formula & space group & case & theory & remark & result \\
\hline
dimolybdenum carbide & Pbcn, No. 60 & Ga$_{\mathrm{C}}$ defect & PBEsol on r²SCAN geometries & not checked against measurements & solution energy (against bulk Ga and diamond) 4.66 eV \\
tin on the gallium site near the interface of a-Al$_2$O$_3$ on a-InGaZnO$_4$ & - & z = 2.5 Å into a-InGaZnO$_4$ (z = 0 at interface 2), bonding neighbors: 4 O & HSE06 & one site in one model & net spin moment (charge state +1) 0.00 μB; length of the Sn atom's shortest bond, to O (charge state +1) 1.923 Å; intrinsic atomic orbital (IAO) charge of the Sn atom (charge state +1) 1.67 e \\
amorphous Si$_2$N$_2$O surface with 1.7 NH$_2$/nm², 3.4 OH/nm² and 3.4 NH/nm² & - & etch step (*NH)2(*O)Si(OH) + HCl(g) → (*NH)2SiCl(OH) + *OH (HCl breaking the Si-O back bond), reacting Si: initial d(Si-O) = 1.62, 1.66 Å, d(Si-N) = 1.70, 1.73 Å, 1.66 Å bond broken, 1.18 nm² supercell & transition-state theory on rev-vdW-DF2//r²SCAN+rVV10 & r2SCAN+rVV10 missed its lab check on barriers; a higher saddle may lie on the way; a proton is already shared or passed in the adsorbed state; its edge-sharing tetrahedra may be unusually reactive; one patch of a glass that a learned potential made; one site of one small amorphous model; the saddle covers only a later part of the step; the surface is metastable, as it has a lower form & log10 of the rate constant of crossing the barrier in s⁻¹ (from the adsorbed state, 25 °C) -15.7; log10 of the rate constant of crossing the barrier in s⁻¹ (from the adsorbed state, 250 °C) -3.4; log10 of the rate constant of crossing the barrier in s⁻¹ (from the adsorbed state, 600 °C) 3.3 \\
initially bare NbN(100) in which 1.3 N per nm² have been substituted by O & - & removal of one surface atom as NbO(g), periodic surface cell, 0.78 nm² in area & rev-vdW-DF2//r²SCAN+rVV10 & not checked against measurements; a rebuilt layer, which a real surface needn't reach; an upper bound & removal energy (at the easiest site found, with any ligands taken from the surface) 7.42 eV \\
reconstructed amorphous InGaZnO$_4$ with OH & - & recoil ejection of OH from the surface, T = 0 K, supercell area 1.16 nm², one trajectory following a 5.342 eV outward normal recoil of the whole OH species, with its O atom 0.61 Å deeper than the topmost atom and 2 O–Zn bonds to the surface & r²SCAN molecular dynamics & a learned potential made the glass & rise of the OH (at 7.12 fs) 0.54 Å; rise of the OH (at 15.27 fs) 1.06 Å; rise of the OH (at 24.27 fs) 1.52 Å; rise of the OH (at 37.77 fs) 2.05 Å; rise of the OH (at 52.77 fs) 2.52 Å; rise of the OH (at 72.27 fs) 3.03 Å \\
reaction Ir(C2H4)2(Cp)* + O* → Ir(cyclo[CCHCHCHCH])(C2H4)2* + OH* on Ir(211) & - & - & harmonic transition-state theory on RPBE//rev-vdW-DF2 & an adsorbate's ring lies on the surface, and has nearly left its metal; the barrier may be too low, as DFT didn't follow the whole path; the barrier may be far too high, as the path may not begin at the reactant's lowest pose & log10 of the forward rate constant in s⁻¹ (200 °C, per site at unit coverages) -7.5; log10 of the forward rate constant in s⁻¹ (300 °C, per site at unit coverages) -3.9; log10 of the forward rate constant in s⁻¹ (400 °C, per site at unit coverages) -1.4; log10 of the backward rate constant in s⁻¹ (300 °C, per site at unit coverages) -7.5 \\
amorphous HfO2 on monolayer WSe2 & - & Se vacancy with added 2 F (charge 0; 1.3 Å into the monolayer WSe2 from the interface; nearest its centre are F at 1.0 Å, F at 1.4 Å and W at 2.6 Å) in a stack & PBEsol on HSE06+D3(BJ) geometries & atoms' shifts narrowly missed their lab check; one small model of the interface & initial-state Hf 4f binding-energy shift caused by the defect (one atom 5.3 Å from the defect's centre) -0.22 eV \\
monoclinic gallium oxide & - & Ge$_{\mathrm{Ga}}$-In$_{\mathrm{Ga}}$ pair, q = +1, 4-fold and 6-fold coordinated Ga sites, host Ga–O bond lengths 1.84–1.87 Å and 1.94–2.07 Å, respectively & r2SCAN & such values missed their lab check & initial-state O 1s binding-energy shift from the perfect crystal (one atom 0.9 Å from the defect's centre) 1.01 eV; initial-state O 1s binding-energy shift from the perfect crystal (one atom 2.3 Å from the defect's centre, the lower in value of 2 sorts there) 0.27 eV; initial-state O 1s binding-energy shift from the perfect crystal (one atom 2.3 Å from the defect's centre, the higher in value of 2 sorts there) 1.07 eV; initial-state O 1s binding-energy shift from the perfect crystal (one atom 2.4 Å from the defect's centre) 0.33 eV; initial-state O 1s binding-energy shift from the perfect crystal (one atom 2.9 Å from the defect's centre) 1.06 eV; initial-state O 1s binding-energy shift from the perfect crystal (one atom 3.0 Å from the defect's centre, the lower in value of 2 sorts there) 0.48 eV \\
c-boron nitride & - & C$_{\mathrm{B}}$-C$_{\mathrm{N}}$ pair, charge +1, spin 1/2, about Cs symmetry, nucleus: C with 1 C at 1.50 Å and 3 B at 1.59 to 1.72 Å, part of the defect and with the most spin & HSE06 & - & principal ¹³C hyperfine value (smallest in size) -21.9 MHz; principal ¹³C hyperfine value (middle in size) -22.2 MHz; principal ¹³C hyperfine value (largest in size) 91.7 MHz; core-polarization part of the isotropic ¹³C hyperfine coupling -42.5 MHz \\
hydroxylated anatase TiO2(001), with 4.7 terminal OH per nm² & - & reaction O-H* + ZrCl4 → O-ZrCl3* + HCl (first ligand exchange), 1.28 nm² cell & rev-vdW-DF2//r²SCAN+rVV10 & r2SCAN+rVV10 missed its lab check on barriers & activation barrier (from the adsorbed state) 0.68 eV; transition-state energy (relative to the separated reactants) -0.37 eV; overall barrier (largest rise from any state to a later one, desorption included) 1.00 eV \\
amorphous In-Ga-Zn-O (In:Ga:Zn = 1:3:6) & - & O atom (bonded to 1 In, 1 Ga and 1 Zn at 1.83 to 2.06 Å), undefected host, quenched structure no. 8 & LAK on r²SCAN geometries & such values missed their lab check; a learned potential made the glass & quadrupole coupling C_Q of ¹⁷O 4.06 MHz \\
gas-phase ligand exchange Mo(N(CH3)2)4 + AlCl3 → Mo(N(CH3)2)3Cl + Al(N(CH3)2)Cl2 & - & - & ωB97M-V//ωB97X-D3(BJ) & not checked against measurements & reaction enthalpy at 298 K -14.8 kJ/mol; Gibbs energy of reaction at 100 °C and 1 bar -23.9 kJ/mol; Gibbs energy of reaction at 200 °C and 1 bar -26.3 kJ/mol; Gibbs energy of reaction at 300 °C and 1 bar -28.7 kJ/mol; Gibbs energy of reaction at 400 °C and 1 bar -31.2 kJ/mol \\
m-ZrO$_2$ (001) slab in vacuum (P21/c, 6 cation layers) & - & 2x1 cell, bare film, Hf-doped at 1 Zr sites, cell area 54 Å², dopants in the 2nd cation layer & r²SCAN+rVV10 & not checked against measurements & mean change on doping in the bond vectors of cation layer 1 (counted from the face near the dopants) 0.01 Å; mean change on doping in the bond vectors of cation layer 2 (counted from the face near the dopants) 0.01 Å; mean change on doping in the bond vectors of cation layer 3 (counted from the face near the dopants) 0.01 Å; mean change on doping in the bond vectors of cation layer 4 (counted from the face near the dopants) 0.00 Å; mean change on doping in the bond vectors of cation layer 5 (counted from the face near the dopants) 0.00 Å; mean change on doping in the bond vectors of cation layer 6 (counted from the face near the dopants) 0.00 Å \\
Pb2ZrTiO6 & R3m & Fe on Ti's site, with the pure elements as reservoirs & rev-vdW-DF2 with HSE06 band edges & not checked against measurements & formation energy with Fermi level in mid gap 5.81 eV; most stable charge with Fermi level in mid gap -1 e \\
HCOOH on clean β-Si$_3$N$_4$(0001) & - & molecular adsorbate, areal density 0.67 nm⁻² & r²SCAN+rVV10 & the surface is metastable, as it has a lower form; at best metastable, as a reacted form is lower in r2SCAN+rVV10 & net Bader charge on the adsorbate -0.43 e; vacuum level shift on adsorption 0.04 eV \\
Ta2C & P-3m1 & Ge on C's site, rich limits set by the pure elements or spontaneous vacancies, ignoring other compounds & RPBE on r²SCAN geometries & not checked against measurements & solution energy (Ta-rich, Ge from bulk Ge) 3.01 eV; solution energy (C-rich, Ge from bulk Ge) 4.99 eV \\